At the r2SCAN level, La$_2$YbNiPt$_2$Pb$_3$ [Amm2] shows a calculated bandgap of 0.00 eV.
According to HSE06, mercury cadmium telluride (HgCd$_2$Te$_3$) [Cmc2$_1$] has a calculated bandgap of 1.06 eV.
According to HSE06, strontium cobalt plutonium oxide (SrCoPuO$_6$) [P$\bar{3}$1c] has a calculated bandgap of 2.52 eV.
According to HSE06, gold tin antimonide (Au$_2$Sn$_2$Sb) [Cc] has a calculated bandgap of 0.00 eV.
At the r2SCAN level, Ti$_6$Ge$_2$As [P$\bar{6}$2m] shows a calculated bandgap of 0.00 eV.
At the HSE06 level, Ba$_9$Ta$_2$(N$_3$)N$_9$ [P$\bar{1}$] shows a calculated bandgap of 2.21 eV.
At the HSE06 level, Ag$_2$As$_2$O$_7$ [C2/m] shows a calculated bandgap of 2.05 eV.
At the r2SCAN+rVV10 level, francium sodium actinium bromide (Fr$_2$NaAcBr$_6$) [Fm$\bar{3}$m] shows a calculated bandgap of 4.73 eV.
At the HSE06 level, C$_{14}$H$_{12}$N$_4$PbS$_2$ [Pc] shows a calculated bandgap of 4.03 eV.
At the HSE06 level, ordered Rb$_{0.25}$Na$_{0.5}$Li$_{0.25}$F [Cmcm] shows a calculated bandgap of 8.49 eV.
At the HSE06 level, CsKSnSeS$_2$ [C2/m] shows a calculated bandgap of 3.04 eV.
At the HSE06 level, barium gallium oxide (Ba$_3$Ga$_4$O$_9$) [P$\bar{1}$] shows a calculated bandgap of 4.68 eV.